Computed values

When an O atom (bonded to 1 Ga and 2 Zn; 2.96 Å from the defect) at interstitial H (charge -1; as a hydroxyl; nearest metals Ga at 2.4 Å, Zn at 2.5 Å, Zn at 2.6 Å, Zn at 2.6 Å and Ga at 2.7 Å) in gallium zinc oxide (amorphous, 2 Ga per 1 Zn) is calculated with r²SCAN (remark: such values missed their lab check; a learned potential made the glass; metals trap two of the electrons; includes a lasting rearrangement of the glass), the ¹⁷O quadrupole coupling C_Q (eQV_zz/h) is 4.87 MHz and the EFG asymmetry parameter η is 0.53. When the V(O)–Mg(Zn) complex in ZnO (net spin 1 μB at charge +1 and 0 μB at charge 0) is calculated with HISS + one-dimensional multiphonon theory with HSE06 coupling (remark: one charge is never the lowest (negative U); the pair isn't bound at some charges; other routes probably dominate; such values missed their lab check badly, and real capture can be far faster), the direct MPE hole capture cross section at 300 K (initial charge 0) is 1.7e-20 cm². We ran r²SCAN on Ni at the coincidence interface of Mo(110) with Ta-terminated WC-type TaN(0001) (one solute atom per 1.05 nm², matched at 15:14 surface cells, rotated by 0.4°, TaN strained by 1.4% and -0.7%) (remark: not checked against measurements; an idealized interface, with no sites tried inside the TaN; the host has moments that may be an artifact) and found that its ΔE_seg^s, bulk Mo substitutional site → Mo fracture surface (negative if segregation is favored) is -0.85 eV. We ran HSE06 ΔSCF on r2SCAN+rVV10 geometries on a surface O atom (bonded to 2 Ga; 1.0 Å below the adsorbate-free surface's top heavy atom) beside the adsorbed product of the step O-H* + O-Ta(NMe2)4* → (O)2Ta(NMe2)3* + HNMe2 (earlier: Ta(NMe2)5 binds at O-H and loses NMe2 as HNMe2) on non-crystalline InGaZnO4 carrying 6.9 OH per nm² of surface (coverage 0.86 per nm²) (remark: its lab check passed, but had no case like this; one small patch, and a learned potential made the glass; the surface is metastable, as it has a lower form; the product may have lower forms) and found that its O 1s core ionization energy (relative to the vacuum level of the surface with no adsorbate, calibrated using one experimental peak) is 534.99 eV and its XPS chemical shift of O 1s from the substrate component is 0.46 eV. When the band of the rock of SiH2 bonded to two Si (mixed with the wag of H bonded to two Si; motion of the slab's own bonds; one mode per cell) at the reacting site after the step Si2H6(g) → Si2H5* + H* (at the two atoms of one dimer (bare Si and bare Si)) on adsorbate-free Si(001)-(2x1) (2.4 nm² cell) is calculated with PBEsol (remark: not checked against measurements; the product may have lower forms), the per-cell infrared absorption intensity for light polarized normal to the surface is 1.5 km/mol. We ran CCSD(T)//ωB97X-D3(BJ) on the gas-phase insertion reaction of GeH2 with SiH(CH3)3 giving CH3Si(CH3)2GeH3 (remark: the same calculation in ωB97M-V missed its lab check on activation energies; a lower saddle may exist; its basis overbinds saddles with such heavy atoms, so the barrier is probably too low) and found that its singlet TS enthalpy relative to isolated reactants (T = 298 K) is -36.2 kJ/mol. We ran HSE06 ΔSCF on r2SCAN+rVV10 geometries on an O atom (in C5HF6O2; bonded to C, and to Si of the surface; one of 2 alike) of reacted hexafluoroacetylacetone (enol) (split into C5HF6O2 (on N and Si) and H (on N)) on bare (0001) face of beta-Si3N4 (coverage 0.67 per nm²) (remark: its lab check passed, but had no case like this; the surface is metastable, as it has a lower form; other products may be lower) and found that its O 1s core ionization energy (relative to the vacuum level of the surface with no adsorbate, calibrated using one experimental peak) is 537.66 eV. We ran r²SCAN on Mg at the (20-21)[1-210] symmetric tilt grain boundary in hcp Ru (substituting for Ru, 1.39 solute atoms per nm²) and found that its d_min(Mg-Ru) is 2.72 Å, its Bader charge of the Mg solute is 1.59 e and its additional expansion perpendicular to the boundary plane vs. the clean boundary is 0.03 Å. We ran LAK ΔSCF on r2SCAN geometries on an O atom (of a hydroxyl; neighbours Ga at 2.02 Å (which has 6 O), Zn at 2.11 Å (3 O), Zn at 2.12 Å (4 O); H at 0.983 Å; 0.98 Å from the defect) at interstitial H (charge -1; as a hydroxyl; nearest metals Zn at 2.2 Å, Zn at 2.3 Å, Ga at 2.4 Å, Ga at 2.5 Å and Zn at 2.6 Å) in gallium zinc oxide (amorphous, 1 Ga per 1 Zn) (remark: a learned potential made the glass; metals trap two of the electrons; includes a lasting rearrangement of the glass; without the cell's charged background, about 0.2 eV higher per unit of positive charge) and found that its ΔBE(O 1s) relative to the O mean in the defect-free film is 1.04 eV. We ran LAK on r2SCAN geometries on an O atom (bonded to 3 In and 1 Ga at 1.85 to 2.57 Å) in amorphous In-Ga oxide (In:Ga = 2:1) (defect-free, quenched sample 5) (remark: such values missed their lab check; a learned potential made the glass) and found that its ¹⁷O quadrupole coupling C_Q (eQV_zz/h) is -2.18 MHz. We ran harmonic transition-state theory on RPBE//rev-vdW-DF2 on the reaction BH3* → BH2* + H* on Mo(321) precovered with 3.0 (CH3)3CN per nm² (1.67 nm² cell) (remark: the layer rearranges into a lower form than its reference; the layer has a lower arrangement that the search missed; counts from the reactant's rearranged layer; the search may have missed a lower arrangement of the layer) and found that its log10 of the forward rate coefficient in s⁻¹ at 200 °C is 13.0, its log10 of the forward rate coefficient in s⁻¹ at 300 °C is 13.1, its log10 of the forward rate coefficient in s⁻¹ at 400 °C is 13.1 and its log10 of the reverse rate constant in s⁻¹ at 300 °C, per site at unit coverages is 6.5. When the reaction C2H5* + H* → C2H6(g) (recombinative desorption) at two neighbouring top atoms (Al-C2H5 and Al-H) on H-precovered AlN(0001), reaction site excepted (H on three top atoms in four, 1.00 nm² cell) is calculated with r2SCAN+rVV10 (remark: this method missed its lab check on barriers; the saddle covers only part of the step), the activation energy Ea is 2.73 eV and the energetic span δE, max(Ej − Ei) with state j after state i, desorption included is 2.77 eV. We ran DLPNO-CCSD(T)/CBS//B3LYP-D4 plus ωB97M-V/SMD solvation on the aqueous cleavage of the Si-Br bond of Si(SiH3)3-Br (a cluster model of silicon after a halogen's etch) by water (1 further explicit water, in pure water, associative path) (remark: this method missed its lab check; the change with temperature is unreliable; rough, as its top isn't a saddle) and found that its lg(k/s⁻¹) per bond from Eyring theory in pure H2O at 80 °C is -0.5 and its lg(k/s⁻¹) per bond from Eyring theory in pure H2O at 160 °C is 0.7. We ran transition-state theory on RPBE with PBEsol's prefactor on a single Nb atom adsorbed at the B step edge (triangular microfacet) of Pd(111) (remark: the same calculation in r2SCAN+rVV10 missed its lab check on barriers; the adatom is metastable, as it's lower once it enters or rearranges the surface; the slab's magnetism may be an artefact) and found that its jump rate per path over the step edge to the lower terrace at 25 °C is 2.6e-09 s⁻¹, its jump rate per path over the step edge to the lower terrace at 100 °C is 4.5e-05 s⁻¹, its jump rate per path over the step edge to the lower terrace at 250 °C is 3.1 s⁻¹ and its jump rate per path over the step edge to the lower terrace at 400 °C is 1500 s⁻¹. When a C atom (in CO; bonded to O, and to Ir of the surface) of the adsorbed product of the step W(CO)6 → W(CO)5* + CO* on bare Ir(111) (coverage 0.98 per nm²) is calculated with RPBE ΔSCF on r2SCAN+rVV10 geometries (remark: its lab check passed, but had no case like this; the product may have lower forms), the C 1s binding energy (referenced to the Fermi level, calibrated to one measured line) is 285.93 eV. When the gas-phase ligand exchange SiH(OCH3)3 + AlH3 → SiH2(OCH3)2 + AlH2(CH3O) is calculated with transition-state theory with Eckart tunneling on r2SCAN-D4//ωB97X-D3(BJ) (remark: not checked against measurements; overstated, as the saddle lies below the reactants), the log₁₀[k∞(100 °C)/(cm³ molec⁻¹ s⁻¹)] is -9.4, the log₁₀[k∞(200 °C)/(cm³ molec⁻¹ s⁻¹)] is -9.7, the log₁₀[k∞(300 °C)/(cm³ molec⁻¹ s⁻¹)] is -10.3 and the log₁₀[k∞(400 °C)/(cm³ molec⁻¹ s⁻¹)] is -10.8.